DFT results

Ge(100)-(2×1):H,OH with one of each on every dimer and all OH along the same edge of the row, I atom (bonded to Ge of the surface) of reacted SiH2I2 (split into H3IO2Si (with H2O2 from the slab, with no bond to the surface), H (on Ge) and I (on Ge)), areal coverage of 0.78 per square nanometer / r2SCAN on r2SCAN+rVV10 geometries (remark: other products may be lower) / ground-state partial charge on I from Bader analysis -0.39 e / QTAIM charge of I in the presence of the core hole, including the hole's charge 0.16 e / Bader electron gain ΔN of the adsorbate in response to core ionization (overestimates the transferred charge) 0.41